Within DFT (r2SCAN), S substituting for Al at the Σ3 (111)[1-10] symmetric tilt grain boundary in CsCl-type RuAl (with 1.62 solute atoms per square nanometre) (remark: not checked against measurements) is found to have an E_seg at the most stable site vs. the same site type in bulk RuAl (negative if bound) of -0.52 eV.